Calculated properties

Crystal, Space group, System, Functional, Remark, Result
rhombohedral Co9 Y1 Zr2, #160, "V_Zr× center (16-fold site), relative to the pure elements, supercell of 36 atoms", r²SCAN, doubtful, ΔEf 1.54 eV
Pb2SSe, Pm, "neutral S vacancy (site 2 of 3), 24-atom cell, from the pure elements", r²SCAN, -, ΔEf 2.40 eV
hexagonal Ca6 Si5 Sn1 Sr6, #174, -, PET-MAD-S 1.6 (machine-learned potential), -, incompressibility 37 GPa
ScCu2O4, I41/a, "neutral O vacancy, 28-atom cell, from the pure elements", r²SCAN, -, ΔEf 2.04 eV
trigonal B3 Ga1 N3 P1, #156, "S_N center (next to 1 B), with 3.7% sulfur", r²SCAN, -, a-axis length 2.909 Å; c-axis length 9.712 Å; d_avg (doped site to nearest atom) 1.851 Å; lattice volume change on a per-atom basis 2.032 %
tetragonal Al2 N1 P1, #115, "O_N center, 1 out of 8", WC, doubtful: it includes the strain energy of another functional's geometry, ΔE_sub -1.76 eV
pyrochlore Ca₂Sb₂O₇, -, "V_Ca× center, periodic cell with 44 atoms", GGA-PBEsol, -, total magnetization of the cell 2 Bohr magnetons; highest spin magnetic moment among all atomic sites 0.709 Bohr magnetons
orthorhombic Cu1 Sn2 Sr1(001) surface, #63, thickness t = 4.5 Å, HSEsol, doubtful: it includes the strain energy of another functional's geometry, E_surf 0.85 J m-2